Calculated properties

With ωB97X-D3(BJ), we obtain for the gas-phase ligand exchange Ni(CH2CHCH2)Cp + SiH2I2 → NiCpI + SiH2ICH2CHCH2 an entropy of activation at 298 K and 1 bar relative to the separated reactants on the triplet path of -159.7 J/(mol K) and a zero-point energy contribution to the activation enthalpy relative to the separated reactants on the triplet pathway of -0.9 kJ/mol. Calculations on the ligand-exchange pathway from SiH₃I + BH₃ to SiH₄ + BH₂I in the gas phase with ωB97X-D3(BJ) yield an entropy change from separated reactants to the transition state on the singlet potential energy surface at 298 K and 1 bar of -138.5 J/(mol K) and a ΔZPVE from the separated reactants to the singlet TS of 13.5 kJ/mol. With ωB97X-D3(BJ), we obtain for the gas-phase protolysis Ta(CH3)3(NH2)Cl + NH3 → Ta(CH3)3(NH2)2 + HCl an entropy change from separated reactants to the transition state on the singlet potential energy surface at 298 K and 1 bar of -156.4 J/(mol K) and a ΔZPVE from the separated reactants to the singlet TS of -7.3 kJ/mol. With ωB97X-D3(BJ), we obtain for the gas-phase abstraction Sc(acac)3 + CH3 → Sc(CH3C(O)CHC(CH2)O)(acac)2 + CH4 (acac: acetylacetonate) a ΔS‡(298 K, 1 bar) relative to separated reactants on the doublet surface of -137.3 J/(mol K) and a vibrational zero-point component of Δ‡H on the doublet PES referenced to the separated reactants of -1.7 kJ/mol. Calculations on the WO₂Cl + GeH₃Cl abstraction channel of the gas-phase WO₂Cl₂ + GeH₃ reaction with ωB97X-D3(BJ) yield a ΔS‡(298 K, 1 bar) relative to separated reactants on the doublet surface of -147.8 J/(mol K) and a vibrational zero-point component of Δ‡H on the doublet PES referenced to the separated reactants of 7.8 kJ/mol. Calculations on the gas-phase protolysis HfI4 + HBr → HfBrI3 + HI with ωB97X-D3(BJ) yield an entropy change from separated reactants to the transition state on the singlet potential energy surface at 298 K and 1 bar of -123.1 J/(mol K) and a ΔZPVE from the separated reactants to the singlet TS of -5.1 kJ/mol.